Within r2SCAN+rVV10, LuAg3Br6 [R-3] is found to have an E_form of -1.06 eV atom⁻¹.

Within r2SCAN+U, cobalt manganese oxide (CoMn2O5) [P21, #4] is found to have an E_form of -1.73 eV atom⁻¹.